Calculated properties

## NiAu$_{4}$Zn$_{2}$ (I4/mmm)
r²SCAN results
reflectivity at 450 nm: 62 %
reflectivity at 550 nm: 71 %
reflectivity at 633 nm: 71 %
reflectivity at 650 nm: 71 %

## Sc$_{5}$Rh$_{2}$ (C2/c)
r²SCAN results
plasma frequency: 1.55 eV
v$_{F}$,rms: 1.35 ×10⁵ m/s
resistivity–mean free path product (ρλ): 31.1 ×10⁻¹⁶ Ω m²
smallest principal plasma frequency: 1.31 eV
highest plasma frequency ω$_{p}$ in any direction: 1.78 eV
best-axis ρλ: 25.3 ×10⁻¹⁶ Ω m²